At the r2SCAN meta-GGA level, tetragonal Cr3Pd12In (P4/mmm, #123) shows a Cr 3d PDOS at EF (states/eV/Cr atom) of 1.63, a Pd 4d PDOS at EF (states/eV/Pd atom) of 1.00, an In 5s PDOS at EF (states/eV/In atom) of 0.10 and an In 5p PDOS at EF (states/eV/In atom) of 0.19.
According to r2SCAN+rVV10, tetragonal Ba4BiTe2Br (I4/mmm, #139) has an elastic tensor component C11 of 75.7 GPa, an elastic tensor component C12 of 7.5 GPa, an elastic tensor component C13 of 7.8 GPa, an elastic tensor component C33 of 64.4 GPa, an elastic tensor component C44 of 10.3 GPa and an elastic tensor component C66 of 11.1 GPa.
According to HSE06 hybrid DFT, orthorhombic Ba2AlSbTe5 (Cmc21, #36) has a theoretical band gap Eg of 1.46 eV.
According to r2SCAN meta-GGA, tetragonal Dy2Ti3Si4 (P41212, #92) has a D(EF) of 0.61 per eV per atom.
At the r2SCAN meta-GGA level, Sc3PdZn2 (P-3m1) shows an imaginary part of the interband dielectric function at 0.5 eV of 65, an imaginary part of the interband dielectric function at 0.75 eV of 27, an imaginary part of the interband dielectric function at 1 eV of 14, an imaginary part of the interband dielectric function at 1.25 eV of 10, an imaginary part of the interband dielectric function at 1.5 eV of 13 and an imaginary part of the interband dielectric function at 2 eV of 11.
At the r2SCAN+rVV10 shifted to the HSE06 gap level, triclinic C8H21NO3Se (P-1, #2) shows an absorption threshold for vertical transitions at α = 1 μm⁻¹ of 6.09 eV, a theoretical absorption edge offset above Eg of 0.01 eV, an absorption threshold for vertical transitions at α = 10 μm⁻¹ of 6.10 eV, an α_dir(589 nm) of 0.00 per μm and an ideal solar cell efficiency for a 0.5 μm thick absorber with direct absorption only of 0.0 %.
At the r2SCAN+rVV10 level, Tm2Te3 (Fddd) shows an elastic tensor component C44 of 21.8 GPa, an elastic tensor component C55 of 31.2 GPa and an elastic tensor component C66 of 22.5 GPa.
At the r2SCAN+rVV10 level, tetragonal RbTlI2 (P4/mmm, #123) shows a valence-band separation Ev1 − Ev2 of 0.01 eV.
At the HSE06 hybrid DFT level, orthorhombic BaMn3(PO4)3 (Imma, #74) shows a theoretical min. direct gap of 1.37 eV.
At the r2SCAN meta-GGA level, C14 YMg2 (P63/mmc) (remark: metallic, and in good metals electrons carry most of the heat) shows a Wiedemann–Franz estimate of κe at T = 300 K of 18 W m-1 K-1, a ratio of bulk modulus to shear modulus of 1.64, a longitudinal wave velocity of 5.27 km/s, a transverse elastic wave velocity vt of 3.06 km/s, an average speed of sound of 3.39 km/s, a Debye temperature TD of 341 K and a glass limit of κ_lat of 0.72 W m-1 K-1.
According to r2SCAN meta-GGA, orthorhombic V3CrFe2 (Cmmm, #65) has an elastic tensor component C44 of 91.4 GPa, an elastic tensor component C55 of 89.5 GPa and an elastic tensor component C66 of 102 GPa.
According to r2SCAN meta-GGA, BaRhIrGe2 (I-4m2) has a ⟨V_Bader⟩(Ba) of 26.0 Å3, a ⟨V_Bader⟩(Rh) of 19.2 Å3, a ⟨V_Bader⟩(Ir) of 22.4 Å3 and a ⟨V_Bader⟩(Ge) of 19.6 Å3.